First-principles data

DFT-r2SCAN gives Ru<sub>6</sub>SbSc<sub>5</sub> in Immm a heat of formation of -0.60 eV per atom.

r²SCAN+rVV10 predicts that Ag3ThI2Br6 in C2/m has a heat of formation of -0.96 eV per atom.

DFT-r2SCAN gives Al<sub>3</sub>CrV<sub>4</sub> in Pmmm a heat of formation of -0.21 eV per atom.

DFT-r2SCAN predicts that HfMg<sub>2</sub>Zn<sub>9</sub> in R-3m has a heat of formation of -0.12 eV per atom.

r²SCAN+rVV10 predicts that AuCl<sub>3</sub>Cs<sub>4</sub> in Cmmm has a heat of formation of -1.78 eV per atom.

r²SCAN+rVV10 predicts that CrPb<sub>2</sub>Se<sub>6</sub>Tl<sub>3</sub> in C2/m has a heat of formation of -0.54 eV per atom.

DFT-r2SCAN predicts that MoV<sub>2</sub>W<sub>6</sub> in P-3m1 has a heat of formation of -0.07 eV per atom.

DFT-r2SCAN predicts that BaBeO<sub>4</sub>Ti in Cm has a heat of formation of -3.21 eV per atom.

DFT-r2SCAN predicts that Pd8Sn2B in Immm has a heat of formation of -0.36 eV per atom.

r²SCAN+rVV10 gives Br<sub>7</sub>Pu<sub>2</sub>Tl<sub>2</sub> in Cmmm a heat of formation of -1.56 eV per atom.

DFT-r2SCAN predicts that Ag<sub>2</sub>Ca<sub>3</sub>Ir in Cmmm has a heat of formation of -0.29 eV per atom.

DFT-r2SCAN gives EuIrSi<sub>3</sub> in I4mm a heat of formation of -0.77 eV per atom.

DFT-r2SCAN predicts that Al<sub>4</sub>Sc<sub>5</sub>Zn in P4/mmm has a heat of formation of -0.46 eV per atom.

DFT-r2SCAN predicts that Al<sub>2</sub>CuPd in P4/mmm has a heat of formation of -0.57 eV per atom.

DFT-r2SCAN predicts that CoGa<sub>2</sub>MnRh<sub>2</sub>Ti<sub>2</sub> in P-4m2 has a heat of formation of -0.66 eV per atom.

DFT-r2SCAN predicts that InRh<sub>4</sub>Se<sub>8</sub> in F-43m has a heat of formation of -0.53 eV per atom.